First-principles data

Task: estimate the HISS result for a •N≡Si2Ga center near the Si3N4 interface with polar Al0.25Ga0.75N surfaces (1.1 Å into the amorphous Si3N4 from interface 1, the metal face, (0001), of Al0.25Ga0.75N against Si3N4, total charge +1, reaction: N-H + H on an anion → bare N + H2) (remark: one path at one site in one model; the H2 is bound to the site; not checked against measurements).
Answer: energy of the initial state relative to the neutral dangling bond alone, H2 in the gas and a hole at the valence edge of Al0.25Ga0.75N -4.22 eV